First-principles data

monoclinic Ga<sub>2</sub>O<sub>3</sub>, iron replacing gallium adjacent to zinc replacing gallium, charge +1, spin 3/2, on the Ga site with 4 O at a mean 1.84 Å and the Ga site with 6 O at a mean 2.00 Å, about C1 symmetry, nucleus: Ga with 6 O at 1.91 to 2.16 Å, 3.09 Å from the atom with the most spin
functional: DD-PBE0 on HSE06 geometries
remark: the ground state is unsure; the sign means little, as η is near 1
quadrupole coupling eQVzz/h of ⁶⁹Ga: 20.9 MHz

GaN, cadmium replacing gallium adjacent to scandium replacing gallium, charge 0, spin 1/2, about Cs symmetry, nucleus: Ga with 4 N at 1.89 to 1.96 Å, 3.92 Å from the atom with the most spin, mean of 2 alike
functional: HSE06 hybrid DFT
quadrupole coupling eQVzz/h of ⁶⁹Ga: -8.53 MHz
field-gradient asymmetry η: 0.68
net spin on the atom (in its Voronoi cell): -0.001 electrons
net s spin on the atom (in its PAW sphere): -0.001 electrons
net p spin on the atom (in its PAW sphere): -0.001 electrons
net d spin on the atom (in its PAW sphere): 0.001 electrons

α-Al<sub>2</sub>O<sub>3</sub>, gallium replacing aluminum adjacent to zinc replacing aluminum, charge 0, spin 1/2, about C1 symmetry, nucleus: Ga with 6 O at 1.89 to 2.09 Å, part of the defect, 4.26 Å from the atom with the most spin
functional: r2SCAN on HSE06 geometries
remark: HSE06, which gave the structure, may spread the hole too far
quadrupole coupling eQVzz/h of ⁶⁹Ga: 9.11 MHz
net spin on the atom (in its Voronoi cell): -0.001 electrons